DFT results

According to r²SCAN, a neutral vacant In site (Va_In) in InGaAl2N4 (space group No. 111) (32-atom host supercell) has a total spin magnetic moment of the cell of 3 Bohr magnetons and a largest on-site spin moment of 0.511 Bohr magnetons.